We ran ωB97M-V/SMD//B3LYP-D4 on the first-TS structure for aqueous H2O2 etching of the Mo-O bond in MoO2(OH)-OMoO2OH, modelling MoO3, with the O-O bond of H2O2 intact (3 further explicit waters, etchant at 1 mol/L, a path on which the metal first binds the new group; at this point: Mo-O forms) and found that its Mo(central)–O(leaving) Wiberg index is 0.76, its IAO net charge q(Mo) of the central atom is 1.94 e, its partial charge on the leaving oxygen from intrinsic atomic orbital analysis is -0.81 e and its Wiberg index for the partially formed Mo-O bond is 0.04.